Formula & Space group & System & Functional & net unpaired spin inside the atomic Voronoi polyhedron [electrons] \\
\hline
diamond cubic Si & Fd-3m & B on Si's site next to interstitial Mn, charge +1, spin 5/2, about C3v symmetry, nucleus: Si with 1 B at 2.09 Å and 3 Si at 2.39 Å, 4.3 Å from the atom with the most spin & DD-PBE0 on HSE06 geometries & 0.018 \\
4H-silicon carbide & - & C-site B, 4H polytype, charge 0, spin 1/2, on the quasi-cubic site of C, about C1 symmetry, nucleus: Si with 4 C at 1.88 to 1.90 Å, 4.77 Å from the atom with the most spin, mean of 2 alike & r²SCAN on HSE06 geometries & 0.012 \\
monoclinic hafnium oxide & - & Hf-site Fe, charge -2, spin 2, about C1 symmetry, nucleus: Fe with 6 O at 2.09 to 2.32 Å, part of the defect and with the most spin & DD-PBE0 on HSE06 geometries & 3.726 \\